Simulation summary

## wurtzite GaN (space group P63mc, No. 186), B–Al defect pair (B_Ga–Al_Ga), charge +1, spin 1/2, about Cs symmetry, nucleus: N with 4 Ga at 1.95 Å, 2.98 Å from the atom with the most spin, mean of 2 alike
PBEsol on HSE06 geometries results
a_iso(¹⁴N): 2.86 MHz
dipolar hyperfine coupling T of ¹⁴N (A∥ = A_iso + 2T): 2.95 MHz
quadrupolar coupling constant CQ for nitrogen-14: 0.27 MHz
site spin magnetisation (Voronoi-cell integration): 0.055 electrons